Computed values

Calculations on tetragonal BaIn3Ge in #107 with DFT (r2SCAN) yield a 5p-projected electron count per Ba site in the occupied bands of 6.0, a normalized first moment of the occupied Ba 5p projected density of states about E_F of -14.55 eV, a 5s-projected electron count per In site in the occupied bands of 1.2, a normalized first moment of the occupied In 5s projected density of states about E_F of -5.69 eV, a 5p-projected electron count per In site in the occupied bands of 2.2 and a normalized first moment of the occupied In 5p projected density of states about E_F of -3.33 eV.
With DFT (r2SCAN), we obtain for hexagonal Ba5In2Al2IrO13Cl in #194 a 5p-projected electron count per Ba site in the occupied bands of 5.9, a band center ε_5p − E_VBM of occupied Ba states of -11.78 eV, a 5s-projected electron count per In site in the occupied bands of 0.5, a band center ε_5s − E_VBM of occupied In states of -6.10 eV, a 5p-projected electron count per In site in the occupied bands of 0.8 and a band center ε_5p − E_VBM of occupied In states of -4.10 eV.
Calculations on SrPd11Si in C2/m with DFT (r2SCAN) yield a 4d-projected electron count per Pd site in the occupied bands of 9.4, a normalized first moment of the occupied Pd 4d projected density of states about E_F of -2.49 eV, a 3p-projected electron count per Si site in the occupied bands of 2.5 and a normalized first moment of the occupied Si 3p projected density of states about E_F of -4.34 eV.
With r2SCAN+rVV10, we obtain for tetragonal C12H36Cl2P4W in #121 a 5d-projected electron count per W site in the occupied bands of 5.1, a band center ε_5d − E_VBM of occupied W states of -1.85 eV, a 2p-projected electron count per C site in the occupied bands of 3.6, a 3p-projected electron count per P site in the occupied bands of 2.9, a 1s-projected electron count per H site in the occupied bands of 0.6 and a band center ε_1s − E_VBM of occupied H states of -6.65 eV.
Calculations on monoclinic C12H10HgSe2 in #14 with r2SCAN+rVV10 yield a 5d-projected electron count per Hg site in the occupied bands of 9.9, a band center ε_5d − E_VBM of occupied Hg states of -6.37 eV, a 2p-projected electron count per C site in the occupied bands of 3.1, a 1s-projected electron count per H site in the occupied bands of 0.7, a band center ε_1s − E_VBM of occupied H states of -6.30 eV and a 4p-projected electron count per Se site in the occupied bands of 4.4.
With r2SCAN+U, we obtain for Na2Cu(SO4)2·2H2O in P21/c a 2p-projected electron count per O site in the occupied bands of 5.0 and a band center ε_2p − E_VBM of occupied O states of -3.16 eV.
With r2SCAN+U, we obtain for Ag2CuCdCl6 in P1 a 3p-projected electron count per Cl site in the occupied bands of 5.6 and a band center ε_3p − E_VBM of occupied Cl states of -2.63 eV.
Calculations on LaFe2Al8 in Pbam with DFT (r2SCAN) yield a 3p-projected electron count per Al site in the occupied bands of 2.1 and a normalized first moment of the occupied Al 3p projected density of states about E_F of -3.63 eV.
Calculations on monoclinic Sc2PtSi in #11 with DFT (r2SCAN) yield a 3d-projected electron count per Sc site in the occupied bands of 1.8, a normalized first moment of the occupied Sc 3d projected density of states about E_F of -2.28 eV, a 5d-projected electron count per Pt site in the occupied bands of 8.9, a normalized first moment of the occupied Pt 5d projected density of states about E_F of -3.97 eV, a 3p-projected electron count per Si site in the occupied bands of 3.4 and a normalized first moment of the occupied Si 3p projected density of states about E_F of -2.70 eV.
With DFT (r2SCAN), we obtain for tetragonal Zr2Ga in #140 a 4d-projected electron count per Zr site in the occupied bands of 3.0, a normalized first moment of the occupied Zr 4d projected density of states about E_F of -1.06 eV, a 4s-projected electron count per Ga site in the occupied bands of 1.1, a normalized first moment of the occupied Ga 4s projected density of states about E_F of -6.29 eV, a 4p-projected electron count per Ga site in the occupied bands of 2.5 and a normalized first moment of the occupied Ga 4p projected density of states about E_F of -1.96 eV.
Calculations on hexagonal LaNi2Al in #194 with DFT (r2SCAN) yield a 5d-projected electron count per La site in the occupied bands of 2.2, a normalized first moment of the occupied La 5d projected density of states about E_F of -2.42 eV, a 4f-projected electron count per La site in the occupied bands of 0.2, a normalized first moment of the occupied La 4f projected density of states about E_F of -1.76 eV, a 3d-projected electron count per Ni site in the occupied bands of 8.9 and a normalized first moment of the occupied Ni 3d projected density of states about E_F of -1.93 eV.
With DFT (r2SCAN), we obtain for rhombohedral Si5O(PO4)6 in #148 a 3p-projected electron count per Si site in the occupied bands of 1.0, a band center ε_3p − E_VBM of occupied Si states of -6.73 eV, a 3p-projected electron count per P site in the occupied bands of 1.1, a band center ε_3p − E_VBM of occupied P states of -5.91 eV, a 2p-projected electron count per O site in the occupied bands of 5.1 and a band center ε_2p − E_VBM of occupied O states of -3.35 eV.